formula  symmetry  case  functional  μ_n from full matrix elements, maximum over axes [cm2/V·s]  electron mobility weighted by the density-of-states effective mass to the power 3/2 [cm2/V·s]  electron transport relaxation time τ_e [fs]  magnitude of the Seebeck coefficient at an electron concentration of 10¹⁸ cm⁻³ in that model [uV/K]  m*_DOS (electrons, HSE06 bands) [m₀]  μ(m*_DOS/m_0)^(3/2) for holes [cm2/V·s]
monoclinic Al₅As₃Se₃  Cm  carriers: both  PBEsol, with HSE06's band energies  320  77  54  370  0.46  43